formula	system	method	remark	isotropic ¹⁴N hyperfine coupling a [MHz]	axial ¹⁴N hyperfine coupling b (A∥ = a + 2b) [MHz]	net spin on the atom (in its Voronoi cell) [electrons]
beta-Si3N4	Ge–O defect pair (Ge_Si–O_i), charge -1, spin 1/2, about C1 symmetry, nucleus: N with 2 Si at 1.71 to 1.78 Å and 1 Ge at 1.82 Å, 2.17 Å from the atom with the most spin	DD-PBE0 on HSE06 geometries	this charge is never the stable one	8.77	11.9	0.200